| compound | space group | case | method | remark | result | lab value |
|---|---|---|---|---|---|---|
| Cu6InB6Se6 | P-1 | - | r²SCAN | - | net magnetic moment μ 0.0 μB/atom | - |
| Hg2GeSe4 | I-42m | (001) surface | r²SCAN+rVV10 | - | surface formation energy 0.3 J/m² | - |
| delafossite silver aluminate | R-3m | - | r²SCAN | - | modulus of rigidity 63 GPa; elastic modulus 169 GPa | - |
| SiOF6 | Cm | - | r²SCAN+rVV10 | - | bulk modulus K 10 GPa | - |
| TiBeGe | P63/mmc | - | r²SCAN | - | bulk modulus K 133 GPa | - |
| ScTi2N2 | P-3m1 | - | r²SCAN+D4 | - | largest atomic magnetic moment 0.29 μB; net magnetization 0.00 T; spin polarization ratio at the Fermi energy (absolute value) 0.00 %; energy of the lowest non-ferromagnetic order relative to the ferromagnetic state -7 meV per magnetic atom | - |
| LiMg2Bi2 | C2/m | - | r²SCAN+rVV10 | - | modulus of rigidity 16 GPa; elastic modulus 39 GPa | - |
| ScSnSe3 | P-31m | - | r²SCAN+rVV10 | - | ΔEf -1.1 eV atom⁻¹ | - |
| InAl3O6 | Pna21 | - | r²SCAN, without spin-orbit coupling, over all directions | - | electron effective mass m* 0.38 mₑ | - |
| Sc6MgB8N3 | P-3m1 | - | r²SCAN | - | theoretical density 3.74 g/cm^3; energy above the convex hull of competing phases 23 meV atom⁻¹; cohesive energy (E_coh) 6.17 eV atom⁻¹; electronic density of states at the Fermi level N(EF) 0.16 per eV per atom | - |
| Li3Cr(PO4)2 | C2/m | - | Boltzmann equation in r²SCAN+U | without scattering by spins | κ_lat anisotropy ratio (max/min) at room temperature from BTE calculations using r2SCAN with a Hubbard U correction 1.87; minimum over directions of the lattice thermal conductivity κl at room temperature from Boltzmann transport using r2SCAN with a Hubbard U correction 3.55 W/m·K; average lattice thermal conductivity at room temperature from the Boltzmann transport equation with r2SCAN+U 5.25 W/m·K; r2SCAN+U direction-averaged lattice thermal conductivity κL for 20 nm grains at room temperature 2.9 W/m·K | - |
| Sc6O5N | C2/m | - | r²SCAN | - | net magnetic moment μ 0.0 μB/atom | - |
| (110)-oriented Cs2Si2Te2Se3 surface | P213 | - | r²SCAN+rVV10 | - | surface formation energy 0.2 J/m² | - |
| γ-copper(I) iodide | - | - | r²SCAN | - | net magnetic moment μ 0.0 μB/atom | - |
| stannite-type copper magnesium tin sulfide | - | - | HSE | - | theoretical energy band gap 1.5 eV | band gap = 1.6 eV |
| ZnAu2O4 | I41/amd | - | MPB, on r²SCAN with the gap of HSE06 | - | minimum center-to-center spacing of two waveguides at a wavelength of 633 nm 720 nm | - |